Simulation summary

Crystal & Case & Method & Remark & Harmonic wavenumber [cm-1] & Harmonic wavenumber with D in place of H [cm-1] \\
\hline
OH-terminated α-cristobalite SiO$_{2}$(101) with 4.9 single Si-OH groups per nm² & band of the Si-Si stretch of Si bonded to three Cl and Si (mixed with the symmetric Si-Cl stretch of Cl bonded to Si; one mode per cell) at the reacting site after the step O-SiMe3* + Si2Cl6 → O-Si(SiCl3)Cl2* + SiMe3Cl (earlier: SiMe3(NMe2) binds at O-H and loses NMe2 as HNMe2; SiCl3 = trichlorosilyl), 1.6 nm² cell & r2SCAN+rVV10 & such values missed their lab check in r2SCAN+rVV10; the product may have lower forms & 624 & 625 \\